hydroxyl-covered anatase TiO2(001) with a terminal OH density of 4.7 × 10¹⁴ cm⁻², surface Ti atom (bonded to 4 O, and to O of the adsorbate; 1.4 Å below the adsorbate-free surface's top heavy atom) beside adsorbed atomic O, at a coverage of 0.78/nm² by PBEsol ΔSCF on r²SCAN+rVV10 geometries (remark: the real surface's full reconstruction is left out; a bond of the surface opens; less sure for a transition metal in a compound) => Ti 2p3/2 chemical shift referenced to the substrate's own Ti 2p3/2 line -0.34 eV